Calculated properties

Within DFT-HSE06, a random substitutional alloy of V₀.₈₇₅Sn₀.₁₂₅O₂ (Pmma, #51) (remark: The cell didn't keep the structure that is given, since the atoms of one kind of site moved 0.20 Å together, so its values are those of a distorted form) is found to have a computed band-gap energy of 2.04 eV.

Within DFT-HSE06, a random substitutional alloy of ZnGe₀.₅Si₀.₅As₂ (I4̄2d, #122) is found to have a computed band-gap energy of 1.50 eV.

A random substitutional alloy of CaV₀.₅Sc₁.₅O₄ (P2₁/c, #14) was studied in DFT-HSE06, where its computed band-gap energy equals 3.04 eV.

Within DFT-HSE06, a random alloy of CuGaTe0.75S1.25 (I-42d) is found to have a computed band-gap energy of 1.50 eV.